Computed values

- RbPaTe2Cl in P21/m: r2SCAN+rVV10 occupation n_4p per Rb atom 6.0, rubidium 4p band centre (filled states only, valence band top at zero) -11.56 eV, occupation n_6d per Pa atom 2.4, occupation n_5f per Pa atom 1.8, protactinium 5f band centre (filled states only, valence band top at zero) -0.78 eV, occupation n_5s per Te atom 1.7
- YHfPt4Si2 in Amm2: r2SCAN E_form -1.16 eV per atom
- Zr10Zn3Bi3 in P-62m: r2SCAN E_form -0.34 eV per atom
- Tl2Co3RuF12 in C2/m: r2SCAN+U E_form -2.17 eV per atom
- C28H20CoN8O12 in C2: r2SCAN+rVV10 valence-band separation E_v1 − E_v2 within the VBM spin channel 0.15 eV, energy offset to the valence-band maximum of the other spin channel 0.55 eV
- KHgRhCl6 in P-31c: r2SCAN+rVV10 zz component of the K electric-field-gradient tensor in its principal axis system -0.82 ×10²¹ V/m², EFG asymmetry (K) 0.00, magnitude of the K quadrupole coupling constant 1.19 MHz, highest K NQR frequency 0.596 MHz, zz component of the Rh electric-field-gradient tensor in its principal axis system 0.36 ×10²¹ V/m², EFG asymmetry (Rh) 0.00
- PdCuIn4 in P4/mmm: r2SCAN unscreened plasma frequency 7.39 eV, √⟨v_F²⟩ 11.6 ×10⁵ m/s, ρ_0λ product 10.8 ×10⁻¹⁶ Ω m², lowest free-carrier plasma energy 6.88 eV, highest plasma frequency ω_p in any direction 7.63 eV, resistivity–mean free path product along the best axis 10.1 ×10⁻¹⁶ Ω m²
- LaAgSn2Se4 in P2/m: HSE06 computed band gap E_g 1.06 eV
- Ba5IrSb2 in Pnma: r2SCAN+rVV10 Ba 5d projected DOS at the Fermi level (states/eV per Ba atom) 0.21, Ir 5d projected DOS at the Fermi level (states/eV per Ir atom) 0.069, Sb 5s projected DOS at the Fermi level (states/eV per Sb atom) 0.001, Sb 5p projected DOS at the Fermi level (states/eV per Sb atom) 0.037
- Ti5Ir3 in P63/mcm: r2SCAN E_form -0.77 eV per atom
- In4SnBi4 in I4/m: r2SCAN+rVV10 perceptual lightness L* 92, CIELAB a* -1, CIE b* 2, C* (CIELAB color) 2
- PdCuSb4 in P21/c: r2SCAN perceptual lightness L* 85, CIELAB a* 0.00, CIE b* -2, C* (CIELAB color) 2
- La2Ni3RuP4 in P-4m2: r2SCAN ⟨V_Bader⟩(La) 19.1 Å3, ⟨V_Bader⟩(Ni) 12.0 Å3, ⟨V_Bader⟩(Ru) 16.7 Å3, ⟨V_Bader⟩(P) 16.6 Å3
- RbAgZrBr6 in P-31c: r2SCAN+rVV10 mean atomic volume 35.1 Å³ per atom
- Cs2Ag2Ni(SCN)6·2H2O in P21/c: r2SCAN+rVV10 electron density-of-states effective mass 8.9 m_0, N_C (300 K) 6.6e+20 cm^-3, splitting between the lowest CB and the next like-spin CB 0.00 eV, energy separation to the opposite-spin conduction band minimum 1.07 eV, effective mass of holes 2.5 m_0, hole density-of-states effective mass 2.6 m_0
- Tb6Al3Si in I4/mcm: r2SCAN mean atomic volume 25.8 Å³ per atom
- Rb2Cu2GeCl6 in C2/m: r2SCAN+rVV10 energy separation ΔE to the next valence band 0.20 eV
- TiTa2Nb2 in C2/m: r2SCAN elastic shear modulus 40.0 GPa, Young's modulus 111 GPa, Poisson's ratio (μ) 0.39, volumetric mass density 11.1 g cm⁻³, K 170 GPa, universal anisotropy index A^U 0.16
- Y2HfS5 in Pnma: r2SCAN shifted to the HSE06 gap long-wavelength refractive index 2.76, electronic contribution to the dielectric constant 7.59, real refractive index (589 nm) 2.97, long-wavelength birefringence 0.048, birefringence at a wavelength of 589 nm 0.066, energy at which direct absorption first reaches 1 per micrometre 2.57 eV
- Pd8Ga2Sn in C2/m: r2SCAN reflectivity (450 nm) 51 %, reflectivity (550 nm) 57 %, reflectivity (633 nm) 60 %, reflectivity (650 nm) 60 %
- NaMg3(HAsO4)2(AsO4) in C2/c: r2SCAN energy separation ΔE to the next valence band 0.00 eV
- Cs2Li2SiO4 in P-1: r2SCAN occupation n_5p per Cs atom 5.9, cesium 5p band centre (filled states only, valence band top at zero) -7.49 eV, occupation n_3p per Si atom 0.9, silicon 3p band centre (filled states only, valence band top at zero) -3.29 eV, occupation n_2p per O atom 5.3, oxygen 2p band centre (filled states only, valence band top at zero) -1.78 eV
- YIn2F4 in I4/mmm: r2SCAN unscreened plasma frequency 4.67 eV, √⟨v_F²⟩ 13.6 ×10⁵ m/s, ρ_0λ product 31.5 ×10⁻¹⁶ Ω m², lowest free-carrier plasma energy 0.05 eV, highest plasma frequency ω_p in any direction 5.72 eV, resistivity–mean free path product along the best axis 21.0 ×10⁻¹⁶ Ω m²
- MgZrO3 in R-3: r2SCAN zz component of the Mg electric-field-gradient tensor in its principal axis system 0.51 ×10²¹ V/m², EFG asymmetry (Mg) 0.00, magnitude of the Mg quadrupole coupling constant 2.43 MHz, highest Mg NQR frequency 0.729 MHz, zz component of the Zr electric-field-gradient tensor in its principal axis system 7.85 ×10²¹ V/m², EFG asymmetry (Zr) 0.00